| Crystal | Symmetry | Case | Functional | Remark | Result |
|---|---|---|---|---|---|
| gas-phase dissociation MoCp(CO)⁻ → Mo(CO)⁻ + Cp | - | - | ωB97M-V//ωB97X-D3(BJ) | not checked against measurements; a ground state's spin is unsure; spin-contaminated | E$_{diss}$ at 0 K 4.03 eV |
| Ge:Bi (Fd-3m, [Bi] = 6.8×10²⁰ cm⁻³, 1.56% of Ge sites) | - | neutral dopants in a periodic supercell, undoped r2SCAN lattice parameters, without SOC, CBM taken at L | TASK on r²SCAN geometries | not checked against measurements | height of the zone-center valley above the bottom of the conduction band in the pure host -0.077 eV; conduction valley shift (E$_Γ$ − E$_c$)_doped − (E$_Γ$ − E$_c$)_undoped 0.024 eV; energy separation of the Δ valley at 0.81 ΓX from the conduction band edge in the undoped material 0.439 eV; Δ-valley shift with respect to the CB edge due to doping (valley at 0.81 of Γ→X) -0.021 eV |
| clean W(110) surface | - | reaction MoF6 → MoF5* + F* at a full inhibitor layer of butanethiol (bound by BuSH → C4H9* + S* + ½ H2; 2.7 per nm²), less one molecule per cell,, 1.48 nm² supercell | rev-vdW-DF2//r²SCAN+rVV10 | not checked against measurements; from a constrained structure, not a true saddle | apparent activation energy relative to the separated reactants -2.95 eV; transition-state energy difference between the inhibited and uninhibited surfaces (inhibited − uninhibited, each at its best site) -0.34 eV |
| otherwise clean Si(001)-2×1, with its top layer of Ge | - | reaction SiH2* → SiH* + H* (decomposition of an adsorbed fragment; the group's H moves to a surface Ge atom that is bonded to its site) bridging neighbouring atoms of two dimers in one row (Ge and Ge), 2.36 nm² cell | r²SCAN+rVV10 | the reference surface relaxed to a lower form | zero-point energy correction to the activation energy -0.09 eV; change in the calculated reaction energy on including ZPE -0.03 eV |
| gas-phase dissociation TiH3⁺ (rearranged) → TiH2⁺ (rearranged) + H | - | - | ωB97M-V//ωB97X-D3(BJ) | not checked against measurements | E$_{diss}$ at 0 K 2.36 eV |
| Co | P6$_3$/mmc | O interstitial at a basal ⟨a⟩ edge dislocation, b = 1/3⟨11-20⟩, ξ ∥ ⟨1-100⟩, gliding on (0001), periodic images of the defect 8.7 Å apart along the line | r²SCAN on RPBE geometries | this method missed its lab check in other metals; this method wrongly puts fcc cobalt below hcp | dislocation binding energy E$_b$ (E$_b$ > 0 means attraction) 0.49 eV |
| amorphous In-Ga-Zn oxide (In:Ga:Zn = 1:2:1) | - | O atom (bonded to 1 In and 2 Ga at 1.89 to 2.13 Å), defect-free, quenched sample 4 | HSE06 on r²SCAN geometries | such values missed their lab check; a learned potential made the glass | ¹⁷O quadrupolar coupling constant C_Q 5.90 MHz |
| gas-phase reaction Mo(CH2CHCH2)Cp(CO)2 → MoCp(CO)2 + CH2CHCH2 | - | - | a collision-limit estimate on ωB97M(2)//PBE0-D3(BJ) with Lindemann falloff | not checked against measurements; a ground state's spin is unsure | log k upper limit (base 10, k in s⁻¹) at 300 °C and 100 Pa N$_2$ -12.4 |